Computed values

HSE06+D3 run on Bi4CdTe7 in P-3m1 finished: energy of formation = -0.3 eV/atom
r2SCAN+rVV10 run on Cd5OS4 in I-4 finished: energy of formation = -0.8 eV/atom
r2SCAN+rVV10 run on Ag8Cd3Ge4TaTe12Se4 in Cm finished: energy of formation = -0.2 eV/atom
r2SCAN run on Tl2PbZrSe4 in C2/c finished: energy of formation = -1.0 eV/atom